First-principles data

Al2 Cu4 Pa1 [I4/mmm]
functional: DFT (r2SCAN)
interband ε2 averaged over 800–2500 nm: 38

Ag3 Ga1 [Pmmn]
functional: DFT (r2SCAN)
interband ε2 averaged over 800–2500 nm: 31

Mg4 Sr5 Zn1 [P4/mmm]
functional: DFT (r2SCAN)
interband ε2 averaged over 800–2500 nm: 19

NaIrIn5 [P4/mmm]
functional: DFT (r2SCAN)
interband ε2 averaged over 800–2500 nm: 37